Computed values

Task: estimate the RPBE on r2SCAN+rVV10 geometries result for a short-circuited VN(111)/Hf0.5Zr0.5O2(001)/VN(111) capacitor with a polar Pca2_1 film and N-terminated electrodes (abrupt monodomain MFM stack, ordered alloy of 8 cation layers, rs-VN strained to the ferroelectric's lattice, P with respect to cubic fluorite) (remark: the same calculation in r2SCAN+rVV10 missed its lab check; an electrode reconstructed; sensitive to spin; includes any change in the interface's bonding).
Answer: n-type Schottky barrier for P away from the electrode relative to P toward it -1.43 eV

Q: What does optB88-vdW//rev-vdW-DF2 give for the elementary step CF3CHO* + * → CF3CO* + H* on Rh(100) (remark: not checked against measurements)?
A: The reaction energy at infinite separation of the adsorbed species is -0.63 eV.

Q: What does DD-r2SCAN give for In-site Co in c-diindium trioxide (6-fold O-coordinated In site, mean distance 2.18 Å, total magnetic moment 3 μB for q = +1 and 4 μB for q = 0, metastable configuration for q = +1)?
A: The mass-weighted displacement ΔQ between charge states +1 and 0 is 2.40 amu^½ Å and the largest atom displacement on changing charge state, +1/0 is 0.21 Å.

Task: estimate the r2SCAN+rVV10 result for the etch step (*N)3Si(OH) + H2O(g) → (*N)2Si(OH)2 + *NH (H2O breaking the Si-N back bond) on amorphous Si3N4 with 4.3 NH2 and 4.3 NH per nm² (at the Si that starts bonded to O at 1.65, N at 1.73, N at 1.78 and N at 1.79 Å, whose 1.79 Å bond breaks, 1.16 nm² cell) (remark: one patch of a glass that a learned potential made; one site of one small amorphous model; the surface is metastable, as it has a lower form).
Answer: net charge on the reacting Si atom at the transition state from Hirshfeld population analysis 0.49 e, net charge on the reacting O atom at the transition state from Hirshfeld population analysis -0.24 e and net charge on the reacting H atom at the transition state from Hirshfeld population analysis 0.08 e

Q: What does PBEsol ΔSCF on r2SCAN+rVV10 geometries give for an O atom (bonded to C; O-C 1.17 Å; one of 3 alike) of intact adsorbed W(CO)6 on bare GaN(10-10) (coverage 1.01 per nm²) (remark: its lab check passed, but had no case like this; at best metastable, as a reacted form is lower)?
A: The O 1s binding energy (referenced to the vacuum level of the adsorbate-free surface, calibrated to one measured line) is 538.48 eV.

Task: estimate the r2SCAN meta-GGA result for Ca migration by the vacancy mechanism in NiAl (space group Pm-3m) (on Al's site, paired with a vacancy of Al) (remark: not checked against measurements; in the lowest pair an atom of Ni has filled the Al vacancy and left its own site empty).
Answer: impurity–vacancy binding energy (positive if attractive) 0.74 eV

Q: What does ωB97M-V//ωB97X-D3(BJ) give for the gas-phase dissociation Mg(iPr)2⁺ → Mg(iPr)⁺ + iPr (remark: not checked against measurements)?
A: The 0 K dissociation energy is 1.24 eV.

Task: estimate the rev-vdW-DF2//r2SCAN+rVV10 result for the reaction O-Zr(NMe2)3* + O3 → O-Zr(NMe2)2(NMeCH2-OOOH)* (oxidant's insertion; following O-H* + Zr(NMe2)4 → O-Zr(NMe2)3* + HNMe2; the grafted Zr is bonded to one O and one OH of the surface) on α-cristobalite SiO2(101) with 4.9 single silanols per nm² (1.63 nm² cell) (remark: not checked against measurements; an electron probably moves on adsorption; its electronic state is in doubt; the starting surface has a lower form; the surface has already gained unpaired spins).
Answer: E_ads of the unreacted molecule (negative = bound) -1.64 eV

Task: estimate the binary-encounter-Bethe (BEB) theory on Hartree-Fock orbitals with an ωB97M-V threshold result for gaseous GeMe(NH2)2 (name: diamido(methyl)germanium) (remark: this method missed its lab check).
Answer: peak total electron-impact ionisation cross-section 11.6 Å²

Task: estimate the PBEsol on HSE06 geometries result for a complex of Zn-site Cu and O-site S in zinc monoxide (charge +1, spin 1, about Cs symmetry, nucleus: Cu with 3 O at 1.88 to 1.90 Å and 1 S at 2.24 Å, part of the defect and with the most spin) (remark: transition-metal guests' couplings missed their lab check; another electronic state than HSE06's; the orbital term is left out, and may be large).
Answer: ⁶³Cu anisotropic hyperfine constant b (A∥ = a + 2b) -14.8 MHz

Q: What does PBEsol on HSE06 geometries give for a complex of Al-site Ti and Al-site Y in aluminium nitride (charge 0, spin 1/2, about Cs symmetry, nucleus: N with 3 Al at 1.90 to 1.92 Å, 1 Ti at 2.05 Å and 1 Y at 2.90 Å, 2.05 Å from the atom with the most spin)?
A: The ¹⁴N isotropic hyperfine coupling constant is -2.86 MHz, the dipolar hyperfine coupling T of ¹⁴N (A∥ = A_iso + 2T) is 1.54 MHz, the C_Q(¹⁴N) is -0.55 MHz and the atomic spin population (Voronoi partitioning) is 0.040 electrons.

Task: estimate the HSE06 ΔSCF on r2SCAN geometries result for a complex of F-site O and Ca-site Y in cubic calcium difluoride (charge 0, atom: Y with 1 O at 2.09 Å and 7 F at 2.31 to 2.46 Å, part of the defect) (remark: such values missed their lab check, which had only other elements).
Answer: Y 3d BE shift referenced to the yttrium-on-calcium defect with charge +1 -1.71 eV

Task: estimate the r2SCAN molecular dynamics result for one impact of a neutral 25 eV Xe atom on bare m-HfO2(-111) surface (at normal incidence, lateral offsets 0.80 Å from O (1.2 Å down from the top) and 1.59 Å from Hf (1.2 Å down from the top), surface at 0 K) (remark: not checked against measurements; one trajectory, not a mean).
Answer: final number of broken substrate bonds 0.00

Task: estimate the r2SCAN meta-GGA result for a primary O recoil in indium gallium zinc oxide (layered Ga/Zn-ordered structure (b < a < c), 1 Ga + 3 In bonded neighbours, 182-atom box, T = 0 K, kick [-1 0.49 -0.37], 60° off the nearest bond direction, miss distance 0.8 Å to the Zn atom 3.7 Å ahead, single 20.6 eV run) (remark: not checked against measurements; may depend on the k-points and the cell's size).
Answer: total formation energy of the relaxed residual defects 5.99 eV

Task: estimate the HSE06 hybrid DFT result for a complex of O-site S and an O vacancy defect in β-gallium sesquioxide (space group C2/m) (at O sites with 3 Ga neighbors (average 1.91 Å) and 4 Ga neighbors (average 2.01 Å), spin moment 0 μB in the +2 charge state and 1 μB in the +1 charge state, with the +1 charge state in a metastable structure) (remark: one charge is never the lowest (negative U)).
Answer: mass-weighted displacement ΔQ between charge states +2 and +1 2.70 amu^½ Å and largest atom displacement on changing charge state, +2/+1 0.15 Å

Q: What does RPBE//rev-vdW-DF2 give for Co(Me-amd)2 adsorbed on Si-terminated CoSi2(111) precovered with 5.4 CH3 per nm² (1.49 nm² cell, Me-amd: N,N'-dimethylacetamidinate) (remark: the same calculation in rev-vdW-DF2 missed its lab check on clean surfaces; the surface itself rearranges; an adsorbed state may be short-lived)?
A: The surface binding energy of the adsorbate, E_b (negative if bound) is 0.82 eV and the adsorption energy penalty vs. the clean surface (positive = weaker binding) is 2.61 eV.

Q: What does r2SCAN+rVV10 give for the reaction PH3(g) → PH2* + H* (dissociative adsorption; PH2 goes to the N atom and H to the In atom) at two bonded surface atoms (bare In and bare N) on bare InN(10-10) (surface supercell of 1.61 nm²)?
A: The d(P–N) at the TS (bond formed) is 1.65 Å, the d(H–In) at the TS (bond formed) is 2.17 Å, the d(P–H) at the TS (bond cleaved) is 1.68 Å and the lower bound on the imaginary mode frequency at the first-order saddle point is 678 cm⁻¹.

Task: estimate the rev-vdW-DF2 result for adsorbed Ni atom on the Si-terminated (111) surface of NiSi2 carrying 10.4 preadsorbed Si per nm² (A = 1.15 nm²).
Answer: adsorbate net charge from Bader charge analysis -0.31 e, Δφ on adsorption 0.05 eV and wavenumber of the stiffest harmonic adsorbate mode 194 cm⁻¹

Q: What does ωB97X-D3(BJ) give for the reactant complex (RC) for the ligand-exchange reaction WH2Cl3 + AlH3 → WH3Cl2 + AlH2Cl in the gas phase (spin doublet) (remark: a structure keeps a stray imaginary mode)?
A: The entropy relative to the separated reactants at 298 K and 1 bar is -161.8 J/(mol K).

Task: estimate the GGA-PBEsol result for interphase-boundary diffusion of Al along coincidence-matched Ru(0001)/N-terminated TiN(111) (periodic interface cell with 16:13 surface cells, 13.9° between the lattices, TiN strain 0.3% × 0.3%) (remark: the same calculation in r2SCAN missed its lab check; an idealized interface).
Answer: relative stability of substitutional Al (energy above the lowest-energy Al state there) 0.00 eV and energy difference between the substitutional Al–vacancy pair on Ru sites and the most stable state of Al there 1.07 eV

Task: estimate the binary-encounter-Bethe (BEB) theory on G0W0 levels//ωB97X-D3(BJ) result for gaseous VEtCl3 (name: trichloro(ethyl)vanadium) (remark: not checked against measurements).
Answer: electron-impact total ionization cross section (TICS) at 10 eV 0.0228 Å², electron-impact total ionization cross section (TICS) at 12 eV 0.262 Å², electron-impact total ionization cross section (TICS) at 15 eV 2.56 Å², electron-impact total ionization cross section (TICS) at 20 eV 7.24 Å², electron-impact total ionization cross section (TICS) at 30 eV 13.6 Å² and electron-impact total ionization cross section (TICS) at 50 eV 18.6 Å²

Task: estimate the r2SCAN+rVV10 result for a substrate-free ZrO2 film with a thickness of 6 cation layers, cut parallel to the (010) plane of the polar Pca21 crystal (polar axis [001], NH3-covered surfaces (2 NH3/27 Å² each)) (remark: not checked against measurements; the bare film is only metastable; sensitive to the arrangement of H).
Answer: ionisation energy change ΔIE from the bare film (bulk band-edge reference, two-face average) -3.11 eV

Q: What does DD-r2SCAN give for a native Si interstitial in 3C-carborundum (spin magnetic moments of 0 and 1 μB in charge states +4 and +3, respectively)?
A: The mass-weighted displacement ΔQ between charge states +4 and +3 is 0.37 amu^½ Å and the largest atom displacement on changing charge state, +4/+3 is 0.02 Å.

Q: What does PBEsol at r2SCAN's lattice give for a complex of Y-site Ge and a native O interstitial in cubic yttrium sesquioxide (space group Ia-3) (q = +2, point group C1)?
A: The bond length r(O–O) in the defect center is 1.396 Å.